Computed values

C₂N₂Te₄ [P2₁/c] by rVV10 -> bulk modulus 11 GPa
AgHg2InSe4 [C2] by r2SCAN meta-GGA -> energy relative to the I-42m order 2.284 meV/atom
SrCaAl2O5 [Cm] by r2SCAN meta-GGA (remark: doubtful) -> hole mass (harmonic mean over directions) 1.375 m_e
intermetallic PtCuZn₄ [C2/m] by PET-OMAD-S (machine-learned potential) (remark: without LO-TO splitting) -> highest zone-center phonon frequency 211 cm-1